Compound; System; Method; Remark; Atoms-in-molecules (AIM) net charge on the Br atom [e]; Approx. partial volume V_Br [Å^3]; Maximum host-atom displacement d_max (found for tungsten) [Å]
an extra Br atom in amorphous WN; in one cell, at the most stable site, with nearby atoms W 2.55, W 2.73, N 2.79, N 2.81, W 2.84, N 2.88 Å away; DFT (r2SCAN); "a most stable site has a host atom moved to another place, and a lower one may have been missed; a learned potential made the glass"; -0.47; 31.7; 1.87